Simulation summary

## Fe₅Mn₆Ge [Cmmm, No. 65]
DFT (r2SCAN) results
density of states N(E) averaged over approximately EF ± 0.4 eV: 0.825 states/eV per atom
spin polarization near the Fermi level: 58.72 %
maximum spin magnetic moment on a single atom: 2.611 μ_B

## Mo₉WGe₄Si₂ [P1, No. 1], neutral molybdenum vacancy (site 5 of 8), cell size N_atoms = 32
DFT (r2SCAN) results
density of states N(E) averaged over approximately EF ± 0.4 eV: 0.564 states/eV per atom

## W₄SrO₁₂ [Im3̄m, No. 229]
r2SCAN+SOC results
density of states N(E) averaged over approximately EF ± 0.4 eV: 0.143 states/eV per atom

## Ir₅Cr₄V [P4/mmm, No. 123]
DFT (PBEsol) results
density of states N(E) averaged over approximately EF ± 0.4 eV: 1.027 states/eV per atom
Hill shear modulus: 184.8 GPa
VRH-averaged elastic modulus E: 467.1 GPa
elastic stiffness c11: 682.5 GPa
elastic stiffness c12: 83.63 GPa
elastic stiffness c13: 232.2 GPa

## RuSn2 [I4/mcm], Os substituting for Ru, 1 in 8
DFT (PBEsol) results
density of states N(E) averaged over approximately EF ± 0.4 eV: 0.670 states/eV per atom

## Ag₄PdSr [F4̄3m, No. 216], lanthanum-for-strontium substitution, substitution level 1/4
rVV10 results
remark: doubtful: the average over energy may be far from the value at the Fermi level itself, and can even change the other way
density of states N(E) averaged over approximately EF ± 0.4 eV: 0.346 states/eV per atom

## CuIr₃Hf₄ [I4/mmm, No. 139], nickel-for-iridium substitution (8-fold site), substitution level 1/12
SOGGA results
density of states N(E) averaged over approximately EF ± 0.4 eV: 0.647 states/eV per atom

## tantalum diboride [P3̄m1, No. 164], rhenium-for-tantalum substitution, substitution level 1/18
DFT (LDA) results
density of states N(E) averaged over approximately EF ± 0.4 eV: 0.343 states/eV per atom

## ZnMgSr [P6̄m2, No. 187]
r2SCAN+D3(BJ) results
density of states N(E) averaged over approximately EF ± 0.4 eV: 0.708 states/eV per atom

## LaThPt4Si4 [C2/m]
hybrid DFT (HSE06) results
density of states N(E) averaged over approximately EF ± 0.4 eV: 0.415 states/eV per atom

## W₁₃NbTa₂ [Amm2, No. 38]
SG4 results
density of states N(E) averaged over approximately EF ± 0.4 eV: 0.409 states/eV per atom

## zirconium monosulfide [P4/nmm, No. 129], chlorine-for-sulfur substitution, substitution level 1/16
r2SCAN+D3(BJ) results
density of states N(E) averaged over approximately EF ± 0.4 eV: 0.550 states/eV per atom